| compound | symmetry | case | method | remark | result |
|---|---|---|---|---|---|
| PdZnO2 | R-3m | +3.6% shear strain between [1-100] and [0001] | MACE-MPA-0 (machine-learned potential) | - | energy difference ΔE with respect to the unstrained lattice 1.299 meV per atom; shear stress 0.942 GPa |
| MoW<sub>3</sub>Nb | Fmm2, #42 | +1% [010] uniaxial strain | MACE-MPA-0 (machine-learned potential) | - | energy difference ΔE with respect to the unstrained lattice 1.593 meV per atom; uniaxial stress σ (positive in tension) 3.110 GPa |
| Al<sub>2</sub>CuNi<sub>3</sub> | P3m1, #156 | biaxially strained by +1.2% in the (11-20) plane | EAM (force field) | doubtful: it relaxed to a cell whose proportions differ from the given one's by over 8% | energy difference ΔE with respect to the unstrained lattice 1.498 meV per atom; direction-averaged in-plane stress σ<sub>ip</sub> (positive for tension) 1.558 GPa |
| C18H4Cl4As4S4 | P-1 | -1.5% uniaxial strain along [001] | rVV10 | - | energy difference ΔE with respect to the unstrained lattice 0.314 meV per atom; uniaxial stress σ (positive in tension) -0.383 GPa |